First-principles data

compound & case & functional & remark & result \\
\hline
S substituting for one Ta atom at a depth of 2.2 Å in Ta(110) & - & r2SCAN+rVV10 on rescaled rev-vdW-DF2 geometries & the same calculation in rev-vdW-DF2 missed its lab check on pure metals & substitution energy (S taken from gaseous H2S minus H2, Ta returned to solid Ta) -0.05 eV; segregation energy (from the like site 4.6 Å deep, negative if this site is favored) -0.23 eV \\
single Ti-for-Al substitution 2.1 Å under the mixed Al–Ru termination of RuAl(110) & - & r2SCAN+rVV10 on rescaled rev-vdW-DF2 geometries & the same calculation in rev-vdW-DF2 missed its lab check on pure metals; the slab may have a lower magnetic state & substitution energy (Ti taken from solid Ti, Al returned to solid Al) -0.71 eV; segregation energy (from the like site 4.2 Å deep, negative if this site is favored) -0.04 eV \\
Mg substituting for one Ir atom at a depth of 4.4 Å in Ir(111) & - & rev-vdW-DF2 & this method missed its lab check on pure metals & substitution energy (Mg taken from solid Mg, Ir returned to solid Ir) -0.49 eV \\
Ta in place of one Rh atom in the top plane of the stepped Rh(211) surface & - & rev-vdW-DF2 & this method missed its lab check on pure metals & substitution energy (Ta taken from solid Ta, Rh returned to solid Rh) -1.40 eV; segregation energy (from the like site 4.5 Å deep, negative if this site is favored) 0.47 eV \\
one As atom filling a single Mo vacancy 1.1 Å beneath the Si-terminated (112) facet of tetragonal-phase MoSi₂ & relaxed As position: off-site & BEEF-vdW on rescaled rev-vdW-DF2 geometries & the same calculation in rev-vdW-DF2 missed its lab check on pure metals; metastable, as the impurity lies lower away from the site & substitution energy (As taken from gaseous AsH3 minus 3/2 H2, Mo returned to solid Mo) 1.68 eV; segregation energy (from the like site 5.0 Å deep, negative if this site is favored) -2.55 eV \\
substitutional P on the Ti site 1.0 Å below the Si-terminated C49-TiSi₂(021) surface & axes a < c < b, P relaxes off the site & r2SCAN+rVV10 on rescaled rev-vdW-DF2 geometries & the same calculation in rev-vdW-DF2 missed its lab check on pure metals; the real surface would probably be partly covered by its own adatoms; metastable, as the impurity lies lower away from the site & substitution energy (P taken from gaseous PH3 minus 3/2 H2, Ti returned to solid Ti) 2.71 eV \\
single P-for-Co substitution 3.8 Å under the mixed Co–Si termination of CoSi₂(110) & - & RPBE on rescaled rev-vdW-DF2 geometries & the same calculation in rev-vdW-DF2 missed its lab check on pure metals & substitution energy (P taken from gaseous PH3 minus 3/2 H2, Co returned to ferromagnetic solid Co) 1.73 eV \\
substitutional B at the Ta site 4.2 Å below the Si-terminated TaSi₂(101̄2) surface & relaxed B position: off-site & rev-vdW-DF2 & this method missed its lab check on pure metals; metastable, as the impurity lies lower away from the site & substitution energy (B taken from gaseous BH3 minus 3/2 H2, Ta returned to solid Ta) 3.61 eV \\
Pt-doped stepped Ru(101̄5) (one dopant atom on the Ru site 0.8 Å below the surface) & - & BEEF-vdW on rescaled rev-vdW-DF2 geometries & the same calculation in rev-vdW-DF2 missed its lab check on pure metals & substitution energy (Pt taken from solid Pt, Ru returned to solid Ru) -0.49 eV; segregation energy (from the like site 3.9 Å deep, negative if this site is favored) -0.53 eV \\
substitutional O at the Si site 5.4 Å below the Sc-terminated ScSi(010) surface & axes c < a < b, O relaxes off the site & RPBE on rescaled rev-vdW-DF2 geometries & the same calculation in rev-vdW-DF2 missed its lab check on pure metals & substitution energy (O taken from gaseous H2O minus H2, Si returned to solid Si) 0.46 eV \\
MnP-type RhSi(011) slab in which one Rh atom 0.8 Å below the Si-terminated surface is replaced by W & cell edges b₀ < a₀ < c₀ & RPBE on rescaled rev-vdW-DF2 geometries & the same calculation in rev-vdW-DF2 missed its lab check on pure metals & substitution energy (W taken from solid W, Rh returned to solid Rh) 2.88 eV; segregation energy (from the like site 3.3 Å deep, negative if this site is favored) 0.48 eV \\
single Ru_Si defect 1.9 Å beneath the Si-terminated PtSi(011) surface & off-site relaxation of Ru, indices for a cell with b < a < c & BEEF-vdW on rescaled rev-vdW-DF2 geometries & the same calculation in rev-vdW-DF2 missed its lab check on pure metals; a whole plane shifted sideways, so it may depend on the slab's size; metastable, as a structure with a displaced host atom lies lower & substitution energy (Ru taken from solid Ru, Si returned to solid Si) 1.83 eV; segregation energy (from the like site 5.1 Å deep, negative if this site is favored) -0.49 eV \\